Calculated properties

## Mg3Zn3Se5O (R3), neutral Zn vacancy (site 2 of 3), 24-atom cell
PBEsol results
remark: doubtful: the moment doesn't fit the electron count, so bands are partly filled on this k-mesh
total spin moment per cell: 0.893 Bohr magnetons
maximum local spin moment: 0.102 Bohr magnetons

## ordered CdS$_{0.6}$Se$_{0.4}$ (Cm), neutral Cd-on-Se antisite defect (Cd$_{Se}$) (site 1 of 2), 30-atom simulation cell
r²SCAN results
remark: doubtful: the moment doesn't fit the electron count, so bands are partly filled on this k-mesh
total spin moment per cell: 0.631 Bohr magnetons
maximum local spin moment: 0.079 Bohr magnetons

## Bi1 F6 K1 (P4$_{2}$/mcm), Sn replacing Bi (Sn$_{Bi}$), 1 out of 4
PBEsol results
total spin moment per cell: 1 Bohr magnetons
maximum local spin moment: 0.149 Bohr magnetons

## Co4 Nb1 Ti1 (F$\bar{4}$3m), neutral Co-on-Nb antisite defect (Co$_{Nb}$), 24-atom simulation cell
r²SCAN results
remark: doubtful
total spin moment per cell: 22.66 Bohr magnetons

## cubic Laves phase CeAl$_{2}$, neutral vacancy on the Ce sublattice (V$_{Ce}$), 24-atom simulation cell
PBEsol results
total spin moment per cell: 5.812 Bohr magnetons
maximum local spin moment: 0.659 Bohr magnetons

## Al1 La1 O3 (I4/mcm), neutral vacancy on the La sublattice (V$_{La}$), 40-atom simulation cell
PBE results
remark: doubtful: the moment doesn't fit the electron count, so bands are partly filled on this k-mesh
total spin moment per cell: 1.235 Bohr magnetons
maximum local spin moment: 0.060 Bohr magnetons

## O8 Sn3 Zn2 (P6$_{3}$mc), neutral vacancy on the Zn sublattice (V$_{Zn}$) (4-fold site), 26-atom simulation cell
r²SCAN results
total spin moment per cell: 2 Bohr magnetons
maximum local spin moment: 0.465 Bohr magnetons

## ordered Cd$_{0.5}$Hg$_{0.25}$Zn$_{0.25}$S (P3m1), As replacing S (As$_{S}$) (next to 3 Cd and 1 Hg), 6.25% As doping
LDA results
remark: doubtful: the moment doesn't fit the electron count, so bands are partly filled on this k-mesh
total spin moment per cell: 0.536 Bohr magnetons
maximum local spin moment: 0.213 Bohr magnetons

## ordered In$_{0.5}$Al$_{0.5}$P (P3m1), Si replacing P (Si$_{P}$) (next to 1 Al and 3 In), 1 out of 18
PW91 results
remark: doubtful
total spin moment per cell: 0.500 Bohr magnetons
maximum local spin moment: 0.128 Bohr magnetons

## Ba1 S1 (I4/mmm), Sb replacing S (Sb$_{S}$), doped with 6.25% antimony and biaxially strained by +1% in the (001) plane
PBE+D3(BJ) results
total spin moment per cell: 0.998 Bohr magnetons
maximum local spin moment: 0.263 Bohr magnetons

## Ta3NbO10 (Pm), neutral Nb interstitial, 28-atom cell
r²SCAN results
remark: doubtful
total spin moment per cell: 1 Bohr magnetons

## CuSnF6 (P-1), Al substituting for Sn, 1 in 4
PBEsol results
total spin moment per cell: 5 Bohr magnetons
maximum local spin moment: 0.902 Bohr magnetons

## ordered W$_{0.5}$Mo$_{0.5}$S$_{1.25}$Se$_{0.75}$ (P3m1), Nb replacing W (Nb$_{W}$) (site 1 of 2), 1 out of 6
PBE+D3(BJ) results
remark: doubtful
total spin moment per cell: 0.252 Bohr magnetons
maximum local spin moment: 0.050 Bohr magnetons

## Bi1 Na1 O6 Ti2 (R3), Sb replacing Ti (Sb$_{Ti}$) (3-fold site), 1 out of 8
PBEsol results
total spin moment per cell: 0.926 Bohr magnetons
maximum local spin moment: 0.089 Bohr magnetons

## Ge7Si5 (P3m1), P substituting for Si (site 5 of 5), 5% P
HSE06 results
remark: doubtful
total spin moment per cell: 0.500 Bohr magnetons
maximum local spin moment: 0.012 Bohr magnetons

## TaNbO5 (Pm), Ru substituting for Ta, under +2.4% of biaxial strain in the (001) plane (on the ordered crystal's own axes), 1 in 4
LDA results
remark: doubtful
total spin moment per cell: 0.080 Bohr magnetons
maximum local spin moment: 0.041 Bohr magnetons

## O4 Si1 Ti1 (I4$_{1}$md), vanadium replacing Ti, 25% V doping
r²SCAN results
total spin moment per cell: 1 Bohr magnetons
maximum local spin moment: 0.847 Bohr magnetons

## bixbyite In2O3 (Ia-3), neutral In vacancy (site 1 of 2), 40-atom cell
r²SCAN results
total spin moment per cell: 3 Bohr magnetons
maximum local spin moment: 0.479 Bohr magnetons

## GaScN2 (P-4m2), neutral N vacancy, 32-atom cell
HSEsol results
remark: doubtful
total spin moment per cell: 1 Bohr magnetons

## Pt1 S2, Al replacing Pt (Al$_{Pt}$) in a sheet, 8.33% Al doping
PBE results
remark: doubtful: the moment doesn't fit the electron count, so bands are partly filled on this k-mesh
total spin moment per cell: 0.898 Bohr magnetons
maximum local spin moment: 0.037 Bohr magnetons

## Ge1 N4 Si2 (P2$_{1}$/m), S replacing N (S$_{N}$) (site 4 of 4), 1 out of 16
PBE results
total spin moment per cell: 0.999 Bohr magnetons
maximum local spin moment: 0.086 Bohr magnetons

## ordered In$_{1.5}$Ga$_{0.5}$O$_{3}$ (R3), N replacing O (N$_{O}$) (site 2 of 2), 1 out of 24
PBE results
total spin moment per cell: 1 Bohr magnetons
maximum local spin moment: 0.580 Bohr magnetons

## Si, neutral vacancy (V$_{Si}$), 32-atom simulation cell
PBEsol results
remark: doubtful: the moment doesn't fit the electron count, so bands are partly filled on this k-mesh
total spin moment per cell: 0.667 Bohr magnetons
maximum local spin moment: 0.038 Bohr magnetons

## Li2 Mg1 Mn3 O8 (R$\bar{3}$m), neutral vacancy on the Li sublattice (V$_{Li}$), 28-atom simulation cell
PBE results
total spin moment per cell: 17 Bohr magnetons
maximum local spin moment: 2.834 Bohr magnetons